Simulation summary

With LDA, we obtain for K3NaCl4 (space group Cmmm) (remark: doubtful: it includes the strain energy of another functional's geometry) an energy of formation of -2.1 eV per atom.

Calculations on Zn2AlBiO6 (space group R3) (-3% biaxial strain in the (11-20) plane) with PBE0 yield a theoretical smallest direct gap of 3.314 eV.

With PET-OMat-S (machine-learned potential), we obtain for ScTiMn4 (space group F-43m) (-1% biaxial strain in the (111) plane) (remark: without LO-TO splitting) a top optical phonon of 352 cm⁻¹.

Calculations on Ag2La3In (space group P4/mmm) (on the lattice of Mg2La3In) with r²SCAN yield a mean distance to the nearest neighbour of 3.428 Å and a mean distance from the Ag site to its 8 nearest neighbours of 3.415 Å.

Calculations on Rb2BaSn2Te4 (space group C2/m) with HSE yield a theoretical band gap of 1.1 eV.

Calculations on H-LaBO3 (space group P2_1/m) with r²SCAN yield a shear modulus (Hill average) of 45.41 GPa, a Young's modulus (Hill average) of 119.8 GPa, a Poisson's ratio (Hill average) of 0.319, a longitudinal speed of sound in a polycrystal of 5.782 km/s and a transverse speed of sound in a polycrystal of 2.979 km/s.

Calculations on cubic Cs2NaAlF6 (-2% biaxial strain in the (001) plane) with HSE yield a theoretical band gap of 9.1 eV.

Calculations on ZrIr2Zn (space group P4/mmm) (-1.5% biaxial strain in the (110) plane) with HSE yield a theoretical band gap of 0.0 eV.

Calculations on WPt3In2 (space group P4/mmm) with HSEsol yield a lowest optical phonon at the zone centre (negative if imaginary) of 40.44 cm⁻¹.

With r²SCAN, we obtain for SnZrCl6 (space group R-3) (on the lattice of SnZrBr6) (remark: without LO-TO splitting) a top optical phonon of 317 cm⁻¹.

With r²SCAN, we obtain for Li2CdSiSeS2Te (space group P1) a hole mass (harmonic mean over directions) of 1.071 m_e, a highest zone-centre vibration of the computed cell of 509.2 cm⁻¹ and an energy of mixing from Li2CdSiSe3Te and Li2CdSiS3Te in the Cm structure of -2.312 meV/atom.

With HISS+SOC, we obtain for Sr5CaAs4P2 (space group Amm2) a mean electron mass of 0.21 electron masses.

With PET-OMat-S (machine-learned potential), we obtain for LuTaN2O (space group Pmc2_1) a lowest optical phonon at the zone centre (negative if imaginary) of 70.29 cm⁻¹.

Calculations on BaAuP (space group I4_1md) with GGA-PBEsol yield a shear modulus (Hill average) of 35.79 GPa, a Young's modulus (Hill average) of 91.50 GPa, an elastic constant C11 of 116.8 GPa, an elastic constant C12 of 37.36 GPa, an elastic constant C13 of 44.06 GPa and an elastic constant C33 of 137.8 GPa.

With GGA-PBEsol, we obtain for AlScN2 (space group C2/m) (+3% biaxial strain in the (100) plane) (remark: doubtful) a static permittivity of 70.

Calculations on CaRhNiSi2 (space group I-4m2) (+2.4% uniaxial strain along [110]) with vdW-DF3-opt2 yield a density of states within about 0.2 eV of the Fermi level of 0.590 states/eV per atom, an energy relative to the unstrained cell of 3.415 meV/atom and a uniaxial stress, positive in tension of 2.570 GPa.